Computed values

1. BiSbTe<sub>3</sub> (P2/m), Nb replacing Bi (Nb<sub>Bi</sub>), ordered alloy: r²SCAN+rVV10 d<sub>min</sub>(Nb–Te), q = -1 2.86 Å, off-center distance of the Nb dopant, charge state -1 0.17 Å